Computed values

DFT (r2SCAN) predicts that melt-quenched amorphous Ni₆₇Mo₁₉Cu₁₄ (remark: a learned potential made the glass; the density missed its lab check) has a Young's modulus of 125.335 GPa, a mean coordination by solid-angle shells of 12.275 and a mean bond length by solid-angle shells of 2.539 Å.
DFT (r2SCAN) gives amorphous Fe61Nb15Si14B10 (remark: a learned potential made the glass; the density missed its lab check) a Young's modulus of 136.341 GPa, a mean coordination by solid-angle shells of 12.165 and a mean bond length by solid-angle shells of 2.591 Å.